Compound & Symmetry & System & Theory & Remark & Top optical phonon [cm⁻¹] \\
\hline
TaMnN$_2$ & P-6m2 & - & PET-OMat-S (machine-learned potential) & not the ground state; without LO-TO splitting & 528 \\
CuPt-ordered Ga$_{0.5}$Al$_{0.5}$As & - & +1.5% uniaxial strain along [0001] & CHGNet 0.3.0 (machine-learned potential) & without LO-TO splitting & 191 \\
BaGaGeH & P3m1 & - & PET-OMat-S (machine-learned potential) & without LO-TO splitting & 1137 \\
ordered TlCl$_{0.5}$I$_{0.5}$ & Amm2 & - & PBEsol & without LO-TO splitting & 111 \\
NbAu$_3$Se$_4$ & P-43m & - & PET-OMAD-S (machine-learned potential) & without LO-TO splitting & 267 \\
CoW$_7$ & Im-3m & - & EAM (force field) & without LO-TO splitting & 244 \\
TiWB3 & Cmcm & - & SevenNet-0 (machine-learned potential) & without LO-TO splitting & 708 \\
Al$_2$NP & P3m1 & - & PBE & without LO-TO splitting & 632 \\